Simulation summary

Task: estimate the N12 result for MgAg2SiTe4 (I-42m) ([110] axis strained uniaxially by -1%).
Answer: theoretical energy band gap 0.67 eV

Task: estimate the MACE-MPA-0 (machine-learned potential) result for Mo3Co3Pt2 (Pmm2).
Answer: E_form 0.06 eV atom⁻¹

Q: What does HSE06+D3(BJ) give for NbSn2SSe5 (P3m1) (external pressure of 6 GPa)?
A: The density of states within about 0.2 eV of the Fermi energy is 0.188 states/eV per atom.

Q: What does HSE03 give for Mg2Pt4B (Cmmm) (-3% biaxial strain in the (001) plane, other dimensions held) (remark: doubtful: differences from other cells or methods may come from unequal k-meshes, smearings or other settings)?
A: The density of states within about 0.2 eV of the Fermi energy is 0.225 states/eV per atom.

Task: estimate the DFT (PBEsol) result for Zr4Ir4FeCoNi2Al4 (I-42m) (+1.5% biaxial strain in the (001) plane).
Answer: density of states within about 0.4 eV of the Fermi energy 0.534 states/eV per atom, spin polarization near EF 17.76 %, energy relative to the unstrained structure 2.655 meV/atom and ⟨σ∥⟩ (tension positive) 2.181 GPa

Q: What does DFT (r2SCAN) give for ZrNbSi2Bi2 (P4mm) (-1.2% uniaxial strain along [001]) (remark: doubtful)?
A: The density of states within about 0.2 eV of the Fermi energy is 0.312 states/eV per atom.

Task: estimate the r2SCAN+rVV10 result for CdSnSSe (P6_3mc).
Answer: hole effective mass (harmonic mean over directions) 0.643 mₑ and median energy of optical excitations 3.870 eV

Task: estimate the DFT (PBEsol) result for Cd3ZnSeTe3 (P3m1).
Answer: elastic constant C13 30.46 GPa, elastic constant C33 81.25 GPa, elastic constant C44 12.97 GPa, polycrystalline Poisson's ratio ν (Hill average) 0.345, isotropic aggregate VP 3.385 km/s and transverse sound velocity vt of the polycrystalline aggregate 1.645 km/s

Q: What does HSE12s give for BaLaMn2S5 (P4/mmm) (ε_biax = +1.5% in the (001) plane)?
A: The max. atomic spin moment ms is 4.318 μB.

Task: estimate the mBEEF result for PuOs2Ge2 (I4/mmm).
Answer: magnetization M 1.05 μB/atom

Task: estimate the EV93 result for Co2AgPd (P2_1/m) (at the lattice parameters of Co2NiPd).
Answer: magnetization M 0.91 μB/atom

Task: estimate the r2SCAN+D3(BJ)-ATM result for Nb4Pd3 (P6/mmm).
Answer: density of states within about 0.2 eV of the Fermi energy 0.795 states/eV per atom

Task: estimate the WC result for YbGa2P2 (P-3m1).
Answer: theoretical energy band gap 0.00 eV

Q: What does MACE-MPA-0 (machine-learned potential) give for Cu3PTe4 (P-43m)?
A: The isotropic aggregate VP is 3.310 km/s, the transverse sound velocity vt of the polycrystalline aggregate is 1.534 km/s and the θD from elastic constants is 172.9 K.

Task: estimate the RPA@r2SCAN result for ordered Rb0.5Li0.5O3 (C2/m).
Answer: E_form -0.55 eV atom⁻¹

Task: estimate the MS2 result for RuPt (Pm-3m) (on the lattice of RuAl).
Answer: density of states within about 0.2 eV of the Fermi energy 1.138 states/eV per atom and average Fermi velocity 4.825 10⁵ m/s